DFT results

crystal & space group & method & remark & result & experiment \\
\hline
Ba5BiIr4O18 & P1 & DFT-PBEsol & - & maximum atomic magnetic moment μ_max 0.80 Bohr magnetons; magnetization 0.00 T & - \\
Mg7NiO8 & P4/mmm & DFT-HSE06 & - & maximum atomic magnetic moment μ_max 1.68 Bohr magnetons; magnetization 0.00 T; energy of the lowest non-ferromagnetic order relative to the ferromagnetic state -91 meV per magnetic atom & - \\
MgFeGaO4 & Imma & DFT-HSE06 & the magnetic order is undecided & maximum atomic magnetic moment μ_max 4.03 Bohr magnetons; magnetization 0.00 T; energy of the lowest non-ferromagnetic order relative to the ferromagnetic state 0.0 meV per magnetic atom & - \\
YFe2GaC & Cmcm & DFT-r2SCAN & - & maximum atomic magnetic moment μ_max 2.09 Bohr magnetons; magnetization 0.00 T; magnitude of the spin polarisation of the Fermi-level density of states 0.00 %; energy of the lowest non-ferromagnetic order relative to the ferromagnetic state -157 meV per magnetic atom & - \\
Mg4MnO5 & Immm & DFT-HSE06 & - & maximum atomic magnetic moment μ_max 4.17 Bohr magnetons; magnetization 0.00 T; energy of the lowest non-ferromagnetic order relative to the ferromagnetic state -57 meV per magnetic atom & - \\
Na2VO3 & Pnma & r²SCAN+rVV10 & the magnetic order is undecided & maximum atomic magnetic moment μ_max 0.72 Bohr magnetons; magnetization 0.16 T; energy of the lowest non-ferromagnetic order relative to the ferromagnetic state 0.0 meV per magnetic atom & - \\
Mn2Fe & I4/mmm & DFT-r2SCAN & - & maximum atomic magnetic moment μ_max 3.31 Bohr magnetons; magnetization 0.00 T; magnitude of the spin polarisation of the Fermi-level density of states 0.00 % & - \\
Cu23VO24 & P-1 & r²SCAN+U & - & maximum atomic magnetic moment μ_max 0.93 Bohr magnetons; magnetization 0.05 T; energy of the lowest non-ferromagnetic order relative to the ferromagnetic state -37.9 meV per magnetic atom & - \\
CaTiSe2 & R-3m & DFT-r2SCAN & - & maximum atomic magnetic moment μ_max 1.43 Bohr magnetons; magnetization 0.00 T; energy of the lowest non-ferromagnetic order relative to the ferromagnetic state -67 meV per magnetic atom & - \\
Mn6ZnGaN2 & Fm-3m & DFT-r2SCAN & the magnetic order is undecided & maximum atomic magnetic moment μ_max 2.93 Bohr magnetons; magnetization 0.00 T; magnitude of the spin polarisation of the Fermi-level density of states 0.00 %; energy of the lowest non-ferromagnetic order relative to the ferromagnetic state -47 meV per magnetic atom & - \\
BaCo2V2O8 & I41/acd & r²SCAN+U & - & maximum atomic magnetic moment μ_max 2.59 Bohr magnetons; magnetization 0.00 T; energy of the lowest non-ferromagnetic order relative to the ferromagnetic state -12 meV per magnetic atom & - \\
Mn & I-43m & DFT-r2SCAN & - & maximum atomic magnetic moment μ_max 3.93 Bohr magnetons; magnetization 0.30 T; magnitude of the spin polarisation of the Fermi-level density of states 14 % & ordered moment 1.78 μB (α-Mn, for Mn, second of four inequivalent Mn sites) \\
Fe3Pt7 & P4/mmm & DFT-r2SCAN & - & maximum atomic magnetic moment μ_max 3.61 Bohr magnetons; magnetization 0.00 T; magnitude of the spin polarisation of the Fermi-level density of states 0.00 %; energy of the lowest non-ferromagnetic order relative to the ferromagnetic state -11 meV per magnetic atom & - \\
Ni2TiO4 & Fd-3m & DFT-r2SCAN & the magnetic order is undecided & maximum atomic magnetic moment μ_max 1.63 Bohr magnetons; magnetization 0.65 T; energy of the lowest non-ferromagnetic order relative to the ferromagnetic state 0.0 meV per magnetic atom & - \\
Ti3Mn2Rh & P4/mmm & DFT-r2SCAN & - & maximum atomic magnetic moment μ_max 1.09 Bohr magnetons; magnetization 0.09 T; magnitude of the spin polarisation of the Fermi-level density of states 64 % & - \\
VSe5 & Cmcm & r²SCAN+rVV10 & - & maximum atomic magnetic moment μ_max 1.22 Bohr magnetons; magnetization 0.00 T; magnitude of the spin polarisation of the Fermi-level density of states 0.00 %; energy of the lowest non-ferromagnetic order relative to the ferromagnetic state -9 meV per magnetic atom & - \\